{"compound": "Pd8Au2Te", "space_group": "C2/m, no. 12", "system": "(100) surface plane", "method": "DFT-r2SCAN", "workfunction [eV]": 4.75}
{"compound": "Ag24CoSb7O32", "space_group": "P1, no. 1", "method": "DFT-r2SCAN", "remark": "the magnetic order is undecided", "highest magnetic moment on any atom [μB]": 0.84, "saturation magnetization [T]": 0.03, "E(lowest non-FM order) − E(FM) [meV per magnetic atom]": 1}
{"compound": "Lu3Cu3Ga8", "space_group": "Immm, no. 71", "system": "(001) surface plane", "method": "DFT-r2SCAN", "workfunction [eV]": 3.77}
{"compound": "2Ha-TaSe2", "system": "non-spin-polarized", "method": "r²SCAN+rVV10", "ΔH_f [eV/atom]": -0.93}
{"compound": "CaLu7Nb8C16", "space_group": "P-1, no. 2", "method": "DFT-r2SCAN", "volume per atom [Å^3/atom]": 12.6}
{"compound": "Ca2GaSbN4", "space_group": "Pmn2_1, no. 31", "method": "DFT-HSE06", "ΔH_f [eV/atom]": -0.43}
{"compound": "Sr3Au3Al2", "space_group": "Cmcm, no. 63", "system": "(010) surface plane", "method": "the study of adsorption in HSE06+D4 (starting from r²SCAN's structures)", "ΔE_ads(COOH) at the HSE06-D4 level [eV]": -1.54, "adsorption energy of COOH relative to that of HCOO at the HSE06-D4 level [eV]": 1.95, "ΔE_ads(HCOO) at the HSE06-D4 level [eV]": -3.49}
{"compound": "NaFe47Ge16", "space_group": "I4/mmm, no. 139", "method": "DFT-r2SCAN", "highest magnetic moment on any atom [μB]": 2.77, "saturation magnetization [T]": 1.80, "absolute DOS spin polarization at E_F [%]": 3, "E(lowest non-FM order) − E(FM) [meV per magnetic atom]": 17}
{"compound": "Hg2CdSe3", "space_group": "Imm2, no. 44", "method": "DFT-r2SCAN", "compression modulus [GPa]": 50}
{"compound": "LaIn3I6", "space_group": "P21/c", "method": "DFT-HSE06", "calculated lowest direct bandgap [eV]": 2.87, "calculated energy gap including spin-orbit interaction [eV]": 2.65}
{"compound": "HfRhCu2", "space_group": "F-43m, no. 216", "system": "(110) surface plane", "method": "r²SCAN+rVV10", "surface energy σ [J m⁻²]": 2.02}
{"compound": "Ti5In2C3", "space_group": "R-3m, no. 166", "method": "DFT-r2SCAN", "ΔH_f [eV/atom]": -0.85}